Calculated properties

Compound, Case, Functional, Result
"Ge(111), with one H on each top Ge atom", "etch step (*Ge)GeHCl2 + HCl(g) → *GeH + GeHCl3(g) (HCl breaking the last Ge-Ge back bond), 1.25 nm² cell", r2SCAN+rVV10, "dipole change Δμ per cell along the outward surface normal (TS minus starting surface) -0.34 e Å; Hirshfeld charge of the reacting Cl in the TS -0.26 e; Hirshfeld charge of the reacting H in the TS -0.03 e; change in outward dipole moment per cell after the reaction step and removal of any gaseous product, relative to the surface before the step 0.30 e Å"
α-cristobalite SiO₂(101) surface with 4.9 single silanol groups/nm², "reaction O-WF4(OH)* + H2O → O-WF3(OH)2* + HF (co-reactant's ligand exchange; following O-H* + WF6 → O-WF5* + HF and then O-WF5* + H2O → O-WF4(OH)* + HF; the grafted W is bonded to one O of the surface), lateral cell size 1.63 nm²", r2SCAN+rVV10, change in outward dipole moment per cell from the pre-reaction to the post-reaction surface (any gaseous product removed) 0.09 e Å